Task: estimate the HSE06 on r²SCAN geometries result for heavily doped GaAs (F-43m) with 3.12% substitution of As by C ([C] = 6.9×10²⁰ cm⁻³) (neutral dopants on a regular lattice, r2SCAN cell of the dopant-free crystal, SOC off) (remark: this method missed its lab check).
Answer: energy upshift ΔE of the fundamental absorption edge 0.245 eV, m*_opt (holes) 0.410 mₑ and unscreened plasma energy ħω_p 1.52 eV

Q: What does HSE06 on r²SCAN geometries give for SnO2 (P42/mnm) with F on 3.12% of the O sites (1.7×10²¹ cm⁻³) (periodic array of neutral dopants, at the undoped r2SCAN lattice, no spin-orbit coupling) (remark: this method missed its lab check)?
A: The increase in the optical gap ΔEg,opt (undoped host, rigid bands, equal electron density) is 1.856 eV, the optical effective mass m*_opt from rigidly filling the undoped host's conduction band with as many electrons is 0.430 mₑ and the unscreened free-carrier plasma energy from rigid filling of the undoped host's conduction bands to the same electron concentration is 2.35 eV.